crystal & symmetry & system & functional & result \\
\hline
Li3NbO4 & I-43m & - & r2SCAN+rVV10 & magnetic moment per atom 0.0 μB/atom \\
rhombohedral Ti3WC4 & R-3m, #166 & - & r²SCAN & V/N 10 A^3/atom \\
orthorhombic NaGeNS & Pmn2_1, #31 & - & r2SCAN+rVV10 & magnetic moment per atom 0.0 μB/atom \\
Tl2SeS2 & Imm2 & - & r²SCAN & ε_∞ 8.43; lowest zone-center optical phonon frequency -50 1/cm; maximum phonon frequency ω_max at Γ (with NAC) 359 1/cm \\
orthorhombic Cs2BaF4 & Cmmm, #65 & - & r²SCAN & magnetic moment per atom 0.0 μB/atom \\
Dy2NiAs2 & P63/mmc & - & r²SCAN & ρ 8.67 g/cm3; E_compound − E_competing phases 30 meV per atom; DOS at the Fermi level 0.23 per eV per atom \\
tetragonal ScTaO4 & I4_1md, #109 & - & PBEsol & ρ 6.81 g/cm3 \\
hexagonal NaMg3N & P6_3/mmc, #194 & - & phonons alone in PBEsol, at 300 K & electron MFP at room temperature 6.7 nm \\
LuCo2Si2 & I4/mmm & - & r²SCAN & width of the photon-energy range with indefinite permittivity 0.00 eV; CIE 1976 a,b chroma 8; perceptual lightness L* 73; a* value 5; color coordinate b* 6; minimum plasma frequency over polarization directions 3.57 eV \\
Ge2ON2 & Cmc21 & - & r²SCAN & B_0 85 GPa \\
orthorhombic LuRuB2 & Pnma, #62 & wavelength: 633, thickness: 10 & r2SCAN, from the optical spectrum & plasma frequency of the Drude term 2.20 eV \\
hexagonal TiCoSi & P-62m, #189 & - & r²SCAN & max. atomic moment 0.92 μB; magnetic polarization J 0.00 T; spin polarization ratio at the Fermi energy (absolute value) 0.0 %; energy of the lowest non-ferromagnetic order relative to the ferromagnetic state -30 meV per magnetic atom \\